| compound | space group | system | theory | result |
|---|---|---|---|---|
| Ge9Si | I-4m2 | +1.2% biaxial strain in the (001) plane | PET-OMat-S (machine-learned potential) | volume 23.9 A^3/atom |
| Ga₄Ta₃Zr₃ | Amm2 | -1.6% biaxial strain in the (001) plane | PBE | cell length a 3.484 Å; lattice parameter b 9.948 Å; lattice parameter c 10.30 Å; crystallographic density Dx 10.18 g/cm³; ⟨dNN⟩ 2.629 Å; shortest Ga–neighbor distance in the first coordination shell 2.490 Å |